Calculated properties

Formula & Space group & Case & Functional & Ionization energy [eV] \\
\hline
Rb4OBr2 & I4/mmm & (100) surface, 13.5 Å film & DFT (PBEsol) & 2.26 \\